Simulation summary

rock-salt InAs (Fm-3m), Ge substituting for As, 1 in 16; DFT-LDA; density of states within about 0.4 eV of the Fermi level 0.527 states/eV per atom